Relaxed structures from a DFT study of interstitial H near the interface of Al2O3 on In0.5Ga0.5As(110)

They can include metastable forms and reference structures, such as a clean host or a free molecule. Learned potentials proposed many of the starting structures, and made any amorphous part.

A periodic cell (Al60As54Ga30H5In24O90, charge +1), relaxed in r2SCAN:
263
Lattice="11.849 0 0 0 12.4576 0 0.4713 -0.3127 30.4117" pbc="T T T"
As 1.655 4.138 0.079
As 1.624 8.252 0.138
As 7.361 8.281 0.16
As 1.639 12.452 0.278
As 7.821 4.167 0.416
Ga 3.094 6.21 0.419
Ga 9.063 1.917 0.662
Ga 8.881 6.471 0.677
Ga 8.924 10.05 0.742
Ga 2.767 2.11 0.824
Ga 2.753 10.309 0.765
As 7.711 12.3 0.788
H 8.513 12.318 2.074
In 0.222 4.146 2.311
In 0.275 8.239 2.408
In 6.049 8.231 2.447
In 6.104 4.185 2.479
As 4.421 6.183 2.523
As 10.441 6.217 2.543
In 0.166 12.373 2.469
As 10.489 2.049 2.621
As 4.445 2.138 2.594
As 4.395 10.274 2.579
As 10.445 10.258 2.636
In 5.83 12.416 2.69
As 1.684 4.133 4.536
As 1.722 -0.047 4.598
Ga 8.995 2.034 4.64
As 7.655 4.12 4.595
Ga 3.116 6.168 4.618
Ga 9.03 6.199 4.622
As 1.733 8.233 4.591
As 7.625 8.252 4.563
As 7.597 -0.043 4.654
Ga 3.052 2.069 4.671
Ga 3.061 10.32 4.671
Ga 8.986 10.325 4.652
In 0.105 4.107 6.642
In 0.113 -0.042 6.674
As 4.431 2.041 6.729
As 10.357 2.026 6.703
In 6.053 4.106 6.693
As 4.445 6.17 6.695
As 10.359 6.181 6.702
In 6.046 8.243 6.672
In 0.104 8.255 6.652
As 4.454 10.328 6.702
As 10.359 10.339 6.698
In 6.033 -0.036 6.764
Ga 3.052 6.18 8.746
As 1.69 8.258 8.741
Ga 3.064 10.33 8.75
As 1.699 -0.048 8.762
As 7.636 -0.042 8.827
Ga 3.05 2.039 8.8
Ga 9.002 2.03 8.791
As 1.68 4.107 8.75
As 7.636 4.099 8.787
Ga 9 6.178 8.788
As 7.641 8.253 8.759
Ga 8.996 10.338 8.767
As 4.434 6.168 10.794
In 6.034 8.236 10.834
In 11.956 8.261 10.841
As 4.458 10.325 10.783
As 10.34 10.333 10.833
In 6.017 -0.032 10.9
In 11.955 -0.05 10.851
As 4.413 2.028 10.881
As 10.348 2.027 10.873
In 6.027 4.093 10.867
In 11.961 4.091 10.864
As 10.362 6.171 10.869
Ga 8.891 10.352 12.843
As 1.736 -0.09 12.916
Ga 8.955 2.03 12.939
As 1.747 4.092 12.93
Ga 3.088 6.176 12.854
Ga 8.971 6.169 12.931
As 7.591 8.228 12.945
As 1.737 8.259 12.894
Ga 3.141 10.322 12.855
As 7.564 -0.015 13.01
Ga 3.089 2 12.989
As 7.58 4.109 12.989
In 11.828 -0.117 14.856
As 10.435 2.051 14.937
In 11.925 8.319 14.928
As 10.242 10.284 14.858
As 4.546 10.384 14.887
In 12.024 4.103 15.014
As 4.347 6.166 14.977
As 10.407 6.17 14.97
In 5.98 8.212 15.035
As 4.435 1.986 15.129
In 5.962 4.086 15.091
In 6.217 -0.018 15.314
Ga 2.595 6.462 16.7
Ga 2.984 10.289 16.745
As 1.585 -0.101 16.918
Ga 8.914 10.258 16.932
Ga 2.791 2.009 16.987
As 7.876 3.857 16.956
Ga 8.981 6.04 16.965
Ga 9.515 1.819 17.223
As 7.541 8.069 17.185
As 1.335 8.469 17.154
As 1.485 4.245 17.306
As 7.809 -0.016 17.452
H 3.922 10.385 18.023
H 7.155 3.982 18.286
O 10.315 9.93 18.312
O 10.745 2.759 18.434
O 3.565 6.648 18.353
O 9.951 5.491 18.844
O 3.417 1.424 18.867
Al 11.319 4.375 18.996
O 10.483 0.416 19.074
O 4.948 4.078 19.123
Al 10.993 11.284 19.21
Al 2.123 0.12 19.266
Al 3.747 5.281 19.417
Al 3.853 7.843 19.606
Al 7.015 8.409 19.648
O 5.155 9.02 19.635
Al 9.708 9.063 19.748
O 8.026 9.834 19.721
O 0.805 11.134 19.721
Al 11.208 1.762 19.922
O 8.731 7.619 19.913
Al 4.021 2.665 19.954
O 6.273 11.56 20.089
O 2.752 4.043 20.223
Al 8.98 5.975 20.227
O 1.145 1.329 20.264
O 5.958 2.296 20.342
O 3.211 11.297 20.289
Al 6.216 4.014 20.362
O 0.741 5.731 20.401
O 2.293 8.38 20.376
Al 4.86 10.619 20.363
O 7.322 5.372 20.563
O 4.493 6.486 20.566
Al 1.903 10.121 20.571
Al 6.363 0.69 20.728
O 11.094 3.581 20.694
O 11.216 8.463 20.757
O 10.063 10.692 20.788
Al 8.099 11.175 20.776
Al 0.798 7.395 20.898
O 8.091 0.505 21.087
O 6.665 7.925 21.446
Al 1.609 4.578 21.453
Al 5.92 6.29 21.647
O 10.739 1.166 21.687
O 3.585 2.128 21.657
Al 1.896 1.753 21.794
O 9.843 5.862 21.837
O 5.406 4.456 21.914
Al 11.155 9.919 22.013
O 5.373 0.479 22.121
Al 9.081 1.356 22.203
Al 10.331 4.148 22.188
O 1.162 9.958 22.168
O 4.987 10.238 22.151
O 7.75 10.472 22.423
O 8.864 3.104 22.539
O 1.164 3.16 22.544
Al 6.433 9.255 22.578
O 2.556 5.445 22.673
O 0.532 7.073 22.718
Al 10.598 7.148 22.889
O 1.466 0.466 22.964
Al 4.865 2.04 22.978
Al 11.53 0.389 23.057
Al 4.211 5.015 23.292
O 5.206 6.51 23.258
O 10.425 8.843 23.271
O 11.02 11.228 23.311
Al 4.812 11.679 23.275
O 8.952 0.437 23.711
O 11.161 4.372 23.732
Al 1.964 9.7 23.724
O 2.877 8.205 23.806
O 6.525 2.131 23.91
Al 1.909 6.639 23.895
Al 7.809 3.352 24.032
Al 7.978 11.383 23.958
O 4.143 0.78 24.14
O 4.289 3.447 24.068
O 3.182 10.961 24.146
O 6.088 8.735 24.211
Al 0.54 2.931 24.326
H 8.947 5.966 24.301
O 6.302 11.769 24.253
O 11.232 1.514 24.379
Al 4.486 7.623 24.428
Al 2.414 0.506 24.497
O 7.589 4.992 24.509
O 9.757 6.582 24.482
Al 10.725 10.055 24.637
O 3.432 6.042 24.877
O 0.705 9.708 24.934
O 2.115 2.191 24.968
O 8.864 10.28 24.986
Al 6.165 0.832 25.221
Al 9.57 1.239 25.243
O 8.919 2.893 25.336
Al 11.279 5.229 25.296
O 0.774 6.455 25.361
Al 3.728 2.781 25.602
O 12.149 3.792 25.884
Al 6.507 8.534 25.934
O 7.801 0.518 25.979
Al 3.3 10.979 26.008
O 2.068 -0.216 26.076
Al 6.98 5.3 26.145
O 7.501 7.048 26.154
O 4.804 8.086 26.168
O 5.081 1.788 26.325
Al 9.236 7.064 26.263
O 4.91 11.268 26.341
O 10.772 10.325 26.398
O 5.373 5.177 26.565
Al 3.758 5.578 26.57
O 10.231 5.689 26.717
O 2.993 3.961 26.765
Al 0.655 9.955 26.8
Al 8.981 10.114 26.817
O 10.136 1.401 26.898
O 2.505 9.659 26.857
O 7.147 9.805 26.968
Al 9.02 3.017 27.142
Al 1.172 6.829 27.129
Al 1.35 3.652 27.342
O 9.473 8.396 27.329
O 7.763 4.306 27.417
O 2.9 6.908 27.423
O 12.147 8.28 27.591
Al 3.727 8.531 27.569
Al 5.746 10.693 27.75
Al 7.934 0.337 27.751
Al 1.784 0.306 27.864
O 0.964 1.955 27.854
O 0.732 5.286 27.927
O 0.505 11.451 27.98
O 9.087 11.473 28.006
Al 5 1.216 28.076
O 3.432 0.574 28.23
O 6.289 -0.132 28.284
Al 11.11 1.851 28.271
O 8.063 1.995 28.272
O 10.424 3.515 28.286
Al 10.86 5.218 28.351
O 4.756 9.508 28.552
Al 10.699 8.269 28.672
Al 6.984 3.335 28.835
Al 10.739 11.49 28.82
O 5.454 2.603 28.988
O 10.506 6.608 29.339
O 10.707 0.714 29.53
O 10.604 9.826 29.52
H 4.62 5.899 29.648

A periodic cell (Al60As54Ga30H5In24O90, charge -1), relaxed in r2SCAN:
263
Lattice="11.849 0 0 0 12.4576 0 0.4713 -0.3127 30.4117" pbc="T T T"
As 1.68 4.138 0.136
As 1.63 8.213 0.178
As 7.349 8.252 0.186
As 1.687 12.444 0.243
As 7.789 4.134 0.44
Ga 3.112 6.196 0.514
Ga 9.064 1.905 0.616
Ga 8.886 6.44 0.653
Ga 8.926 10.023 0.718
Ga 2.805 10.278 0.678
Ga 2.814 2.11 0.808
As 7.726 12.28 0.781
H 8.541 12.298 2.058
In 0.249 4.123 2.34
In 0.29 8.219 2.425
In 0.216 12.357 2.433
In 6.123 4.164 2.518
As 10.452 6.193 2.539
In 6.066 8.211 2.478
As 10.508 2.02 2.589
As 4.473 2.111 2.61
As 4.446 6.165 2.613
As 10.469 10.25 2.611
As 4.413 10.257 2.554
In 5.859 12.39 2.69
Ga 9.038 2.012 4.627
As 1.71 4.115 4.572
As 7.695 4.1 4.619
Ga 9.067 6.181 4.622
As 1.756 8.217 4.612
As 7.666 8.24 4.578
Ga 3.09 10.305 4.649
Ga 9.029 10.314 4.64
As 1.747 12.396 4.592
Ga 3.083 2.052 4.678
Ga 3.142 6.153 4.679
As 7.632 12.397 4.655
In 0.155 -0.053 6.678
As 4.469 2.027 6.739
As 10.393 2.01 6.708
In 0.141 4.091 6.672
In 6.096 4.089 6.713
As 4.489 6.157 6.74
As 10.397 6.169 6.712
In 0.142 8.245 6.674
In 6.088 8.235 6.683
As 4.488 10.317 6.688
As 10.398 10.33 6.697
In 6.073 -0.049 6.765
Ga 3.111 10.321 8.745
As 1.744 -0.056 8.767
As 7.677 -0.051 8.83
Ga 3.099 2.032 8.815
Ga 9.049 2.019 8.807
As 1.724 4.097 8.777
As 7.681 4.089 8.806
Ga 3.101 6.169 8.785
Ga 9.046 6.17 8.801
As 1.736 8.249 8.759
As 7.684 8.245 8.769
Ga 9.042 10.33 8.771
As 4.482 6.16 10.83
As 4.505 10.321 10.776
As 10.393 10.33 10.832
In 6.066 -0.035 10.911
In 12.007 -0.05 10.863
As 4.46 2.025 10.897
As 10.396 2.023 10.895
In 6.082 4.087 10.897
In 12.01 4.087 10.895
As 10.409 6.167 10.882
In 6.082 8.231 10.85
In 12.007 8.254 10.863
Ga 3.183 10.32 12.848
Ga 8.952 10.35 12.85
As 1.785 -0.086 12.924
Ga 3.141 6.168 12.898
As 7.648 8.229 12.948
As 1.784 8.254 12.915
As 7.624 -0.015 13.008
Ga 3.14 2.01 13.016
Ga 9.02 2.029 12.987
As 1.784 4.092 12.965
As 7.644 4.108 13.007
Ga 9.034 6.171 12.962
As 4.604 10.39 14.849
In 11.883 -0.114 14.877
As 10.292 10.289 14.864
As 10.479 2.043 15.006
As 4.419 6.166 15.005
As 10.458 6.173 15.004
In 6.038 8.219 15.043
In 11.978 8.323 14.965
As 4.488 2.014 15.142
In 6.058 4.093 15.137
In 12.07 4.099 15.072
In 6.25 -0.002 15.295
Ga 2.668 6.454 16.744
Ga 3.075 10.326 16.736
As 1.662 -0.079 16.909
Ga 8.913 10.28 16.921
Ga 2.835 2.053 17.012
As 7.954 3.837 17.001
Ga 9.046 6.03 17.028
As 7.582 8.074 17.178
As 1.439 8.501 17.157
As 1.541 4.273 17.336
As 7.806 -0.011 17.427
Ga 9.653 1.748 17.365
H 4.057 10.45 17.965
H 7.129 4.022 18.253
O 10.325 10.021 18.281
O 3.615 6.637 18.405
O 10.865 2.869 18.466
O 10.022 5.585 18.841
O 3.427 1.464 18.875
O 10.486 0.533 18.972
O 5.057 4.085 19.239
Al 11.38 4.479 19.168
Al 10.963 11.378 19.208
Al 2.111 0.155 19.283
Al 3.858 5.293 19.487
Al 7.037 8.448 19.644
O 5.155 9.029 19.644
Al 3.876 7.834 19.671
Al 9.743 9.12 19.714
O 8.041 9.881 19.683
O 0.776 11.204 19.72
O 8.761 7.682 19.85
Al 11.176 1.862 19.972
Al 4.047 2.683 19.988
O 6.236 11.553 20.087
Al 9.027 6.053 20.231
O 1.112 1.379 20.25
O 2.815 4.093 20.26
O 3.179 11.274 20.251
O 0.725 5.687 20.424
O 2.294 8.367 20.386
Al 4.831 10.615 20.401
O 5.936 2.29 20.476
Al 6.322 3.997 20.51
O 7.385 5.408 20.502
Al 1.851 10.111 20.533
O 4.572 6.493 20.611
O 11.292 8.567 20.647
Al 6.303 0.657 20.793
O 10.917 3.621 20.771
O 10.056 10.766 20.759
Al 8.065 11.183 20.781
Al 0.773 7.386 20.918
O 8.041 0.496 21.062
O 6.727 7.966 21.432
O 10.668 1.124 21.632
O 3.535 2.083 21.619
Al 1.722 4.632 21.557
Al 5.997 6.327 21.687
Al 1.843 1.774 21.795
O 9.891 5.998 21.811
Al 11.154 9.968 21.978
O 5.25 0.388 22.122
O 5.687 4.501 22.105
Al 9.008 1.383 22.176
O 1.157 9.983 22.156
O 4.95 10.197 22.177
Al 10.106 4.244 22.266
O 7.707 10.507 22.426
O 8.734 3.075 22.458
O 1.159 3.193 22.532
Al 6.426 9.253 22.598
O 0.55 7.151 22.726
O 2.618 5.492 22.754
O 1.369 0.493 22.955
Al 4.771 1.981 22.957
Al 10.611 7.176 23.003
Al 11.428 0.426 23.055
O 10.355 8.903 23.16
O 5.277 6.648 23.256
O 11.001 11.247 23.323
Al 4.736 11.631 23.333
H 8.249 5.104 23.551
O 8.899 0.452 23.683
O 11.124 4.423 23.697
Al 4.773 4.978 23.743
Al 1.915 9.64 23.718
O 6.45 2.139 23.782
Al 1.955 6.608 23.903
O 2.876 8.177 23.9
O 4.112 3.356 23.981
Al 7.543 3.674 23.975
Al 7.921 11.412 23.97
O 4.016 0.755 24.134
O 3.123 10.906 24.143
O 11.105 1.624 24.303
Al 0.444 3.013 24.269
O 6.104 8.81 24.252
O 6.244 11.815 24.285
Al 2.294 0.512 24.486
Al 4.506 7.657 24.473
O 10.148 6.772 24.646
Al 10.663 10.03 24.605
O 6.241 4.604 24.896
O 0.645 9.657 24.918
O 1.977 2.177 25.013
O 3.719 6 25.016
O 8.805 10.287 24.982
Al 6.179 0.957 25.14
Al 9.419 1.422 25.15
Al 11.215 5.347 25.243
O 8.689 3.064 25.301
O 0.917 6.382 25.392
Al 3.631 2.729 25.538
O 12.061 3.846 25.839
O 7.762 0.604 25.933
Al 6.517 8.508 25.949
O 1.965 -0.254 26.041
O 7.449 6.948 26.045
Al 3.211 10.948 25.988
Al 9.21 6.989 26.138
O 4.799 8.168 26.205
O 5.038 1.799 26.283
Al 6.658 5.33 26.442
O 10.72 10.266 26.391
O 4.813 11.182 26.357
O 2.994 3.95 26.739
O 10.151 5.616 26.745
O 10.049 1.541 26.796
Al 3.771 5.593 26.758
Al 0.595 9.905 26.783
Al 8.934 10.077 26.8
O 2.434 9.645 26.881
O 7.111 9.778 27.009
Al 8.92 3.1 27.117
Al 1.152 6.803 27.137
Al 1.304 3.647 27.212
O 9.373 8.326 27.278
O 5.305 5.558 27.421
O 7.653 4.324 27.512
O 2.85 6.951 27.486
O 12.081 8.234 27.588
Al 3.699 8.551 27.587
Al 7.876 0.359 27.692
Al 5.688 10.668 27.747
Al 1.702 0.317 27.8
O 0.891 1.978 27.817
O 0.715 5.245 27.937
O 9.039 11.497 27.938
Al 4.939 1.195 28.018
O 0.444 11.446 27.962
O 6.239 -0.141 28.229
O 3.35 0.597 28.153
Al 11.022 1.885 28.198
O 8.007 2.001 28.261
O 10.332 3.521 28.34
Al 10.831 5.197 28.331
Al 10.594 8.226 28.604
O 4.679 9.539 28.635
Al 10.673 11.481 28.761
Al 6.906 3.303 28.875
O 5.391 2.527 29.019
O 10.473 6.581 29.348
O 10.647 0.722 29.455
O 10.52 9.802 29.456
H 4.697 5.902 29.834

A periodic cell (Al60As54Ga30H5In24O90, charge +1), relaxed in r2SCAN:
263
Lattice="11.849 0 0 0 12.4576 0 0.4713 -0.3127 30.4117" pbc="T T T"
As 1.654 4.141 0.104
As 1.63 8.257 0.152
As 7.356 8.276 0.167
As 1.63 0.003 0.291
As 7.832 4.155 0.463
Ga 3.095 6.212 0.451
Ga 9.071 1.906 0.682
Ga 8.894 6.48 0.676
Ga 8.931 10.04 0.734
Ga 2.73 10.32 0.805
As 7.716 12.293 0.789
Ga 2.763 2.117 0.852
H 8.518 12.297 2.076
In 0.228 4.147 2.332
In 0.281 8.238 2.419
In 6.104 4.184 2.516
In 6.05 8.23 2.458
In 0.169 12.372 2.488
As 10.497 2.047 2.639
As 4.448 2.135 2.614
As 4.424 6.184 2.552
As 10.444 6.218 2.553
As 4.398 10.276 2.594
As 10.447 10.256 2.635
In 5.837 12.417 2.699
As 1.729 -0.046 4.613
As 1.69 4.135 4.557
As 7.664 4.123 4.621
Ga 3.12 6.172 4.642
Ga 9.036 6.204 4.634
As 1.738 8.236 4.605
As 7.631 8.256 4.571
As 7.604 -0.041 4.662
Ga 9 2.035 4.656
Ga 3.057 2.071 4.69
Ga 3.069 10.322 4.687
Ga 8.993 10.327 4.654
In 0.121 -0.037 6.688
As 4.441 2.046 6.745
As 10.365 2.03 6.718
In 0.112 4.112 6.66
In 6.061 4.111 6.717
As 4.454 6.174 6.713
As 10.367 6.186 6.714
In 6.055 8.248 6.681
In 0.112 8.261 6.666
As 4.464 10.333 6.714
As 10.368 10.345 6.7
In 6.041 -0.031 6.773
As 1.712 -0.041 8.773
As 7.646 -0.035 8.834
Ga 3.062 2.047 8.815
Ga 9.012 2.036 8.807
As 1.691 4.113 8.765
As 7.647 4.105 8.809
Ga 3.063 6.186 8.76
Ga 9.01 6.185 8.801
As 1.7 8.265 8.754
As 7.653 8.259 8.764
Ga 3.074 10.336 8.759
Ga 9.006 10.345 8.769
As 4.449 6.174 10.804
In 6.046 8.243 10.838
As 4.472 10.332 10.787
As 10.355 10.341 10.831
In 6.03 -0.024 10.908
In 11.967 -0.04 10.859
As 4.428 2.037 10.896
As 10.361 2.036 10.89
In 6.044 4.101 10.893
In 11.973 4.099 10.878
As 10.374 6.178 10.882
In 11.967 8.268 10.853
Ga 8.908 10.36 12.838
As 1.753 -0.08 12.92
As 1.759 4.099 12.943
Ga 3.101 6.181 12.859
As 7.609 8.237 12.943
As 1.75 8.265 12.905
Ga 3.152 10.328 12.854
As 7.584 -0.004 13.012
Ga 3.104 2.011 13.003
Ga 8.974 2.04 12.962
As 7.6 4.119 13.017
Ga 8.992 6.18 12.95
As 10.261 10.292 14.848
In 11.843 -0.107 14.853
As 4.57 10.399 14.87
As 10.45 2.058 14.968
In 12.04 4.11 15.03
As 4.369 6.171 14.975
As 10.431 6.18 14.993
In 5.994 8.22 15.025
In 11.951 8.335 14.95
As 4.443 1.998 15.148
In 5.983 4.09 15.123
In 6.229 -0.001 15.305
Ga 2.623 6.474 16.693
Ga 3.034 10.336 16.744
As 1.593 -0.085 16.921
Ga 8.914 10.27 16.905
Ga 2.791 2.03 17.004
As 7.902 3.839 16.991
Ga 9.002 6.03 16.986
As 7.563 8.062 17.16
As 1.395 8.504 17.162
Ga 9.569 1.787 17.276
As 1.5 4.271 17.321
As 7.81 -0.014 17.441
H 4.005 10.488 17.997
H 7.191 3.976 18.332
O 3.594 6.632 18.348
O 10.318 9.968 18.273
O 10.789 2.807 18.452
O 3.4 1.431 18.895
O 9.958 5.525 18.861
O 10.471 0.467 19.038
O 4.935 4.067 19.13
Al 11.334 4.424 19.052
Al 10.978 11.325 19.18
Al 2.102 0.131 19.276
Al 3.729 5.266 19.414
Al 3.845 7.831 19.599
Al 7.022 8.416 19.599
O 5.152 8.997 19.577
Al 9.721 9.084 19.707
O 8.026 9.846 19.672
O 0.779 11.168 19.729
Al 11.186 1.802 19.94
O 8.741 7.644 19.904
Al 4.009 2.664 19.985
O 6.258 11.548 20.052
O 2.737 4.044 20.243
Al 8.988 6.007 20.25
O 1.117 1.349 20.274
Al 6.231 3.991 20.334
Al 4.841 10.6 20.29
O 3.19 11.279 20.255
O 5.931 2.278 20.361
O 0.703 5.715 20.392
O 2.288 8.365 20.358
Al 1.878 10.107 20.533
O 7.322 5.372 20.552
O 4.447 6.477 20.596
Al 6.315 0.662 20.726
O 11.006 3.602 20.735
O 11.269 8.531 20.656
O 10.05 10.73 20.745
Al 8.095 11.182 20.733
Al 0.778 7.398 20.88
O 8.046 0.509 21.086
O 6.648 7.912 21.395
Al 1.589 4.585 21.467
Al 5.922 6.278 21.587
O 10.69 1.181 21.684
O 3.557 2.137 21.691
Al 1.865 1.77 21.801
O 5.417 4.442 21.89
O 9.813 5.902 21.876
Al 11.166 9.944 21.951
O 5.274 0.417 22.079
O 1.177 9.958 22.149
O 4.97 10.182 22.079
Al 9.032 1.366 22.201
Al 10.245 4.179 22.229
O 7.755 10.468 22.372
O 1.137 3.177 22.545
Al 6.444 9.255 22.518
O 8.766 3.111 22.588
O 2.575 5.433 22.676
O 0.554 7.077 22.699
O 1.429 0.479 22.966
Al 4.832 1.958 23
Al 10.616 7.145 22.986
Al 11.486 0.407 23.057
O 10.406 8.871 23.161
Al 4.765 11.597 23.216
Al 4.216 4.965 23.264
O 5.36 6.402 23.305
O 11.021 11.234 23.282
O 8.92 0.439 23.708
O 11.125 4.363 23.733
Al 1.982 9.65 23.695
O 2.927 8.16 23.756
O 6.447 1.974 23.91
Al 1.933 6.624 23.894
Al 7.96 11.366 23.924
Al 7.665 3.204 24.066
O 4.298 3.416 24.072
H 6.598 5.423 24.08
O 6.117 8.694 24.144
O 3.221 10.882 24.131
O 4.106 0.72 24.165
O 6.262 11.662 24.179
Al 0.472 2.971 24.323
O 11.179 1.535 24.378
Al 4.532 7.598 24.394
Al 2.357 0.545 24.493
O 7.127 4.8 24.633
O 10.119 6.703 24.614
Al 10.721 10.021 24.573
O 3.533 6.019 24.861
O 0.708 9.651 24.888
O 8.855 10.249 24.937
O 2.075 2.221 24.961
Al 9.507 1.248 25.242
Al 5.978 0.601 25.311
Al 11.234 5.321 25.269
O 8.807 2.909 25.365
O 0.89 6.401 25.383
Al 3.695 2.773 25.602
O 12.094 3.829 25.876
Al 6.551 8.524 25.872
O 2.06 -0.218 26.045
O 7.724 0.452 25.972
Al 3.34 11.021 25.972
O 7.542 7.014 26.06
O 4.83 8.135 26.111
Al 9.311 7.059 26.154
O 10.78 10.324 26.334
O 4.955 11.479 26.295
O 5.027 1.797 26.352
Al 6.93 5.347 26.393
Al 3.738 5.595 26.59
O 2.978 3.977 26.743
Al 0.658 9.947 26.748
O 10.18 5.639 26.761
O 2.534 9.694 26.802
Al 8.996 10.107 26.768
O 10.095 1.423 26.887
O 5.354 5.364 26.894
O 7.14 9.821 26.901
Al 1.174 6.825 27.135
Al 9.01 3.023 27.179
Al 1.316 3.664 27.296
O 9.46 8.385 27.286
O 2.9 6.948 27.406
O 7.753 4.292 27.512
Al 3.739 8.549 27.507
O 12.146 8.284 27.568
Al 7.932 0.324 27.741
Al 5.769 10.732 27.691
Al 1.767 0.295 27.848
O 0.955 1.954 27.821
O 0.732 5.286 27.944
O 0.5 11.436 27.952
O 9.095 11.458 27.972
Al 4.972 1.21 28.102
O 3.415 0.527 28.229
O 6.291 -0.129 28.304
Al 11.103 1.841 28.261
O 8.052 1.974 28.287
O 10.421 3.499 28.321
Al 10.851 5.21 28.36
O 4.75 9.569 28.452
Al 10.676 8.26 28.634
Al 10.738 11.472 28.807
Al 6.979 3.283 28.919
O 5.438 2.57 29.043
O 10.51 6.612 29.346
O 10.71 0.694 29.511
O 10.594 9.811 29.501
H 4.631 5.904 29.701
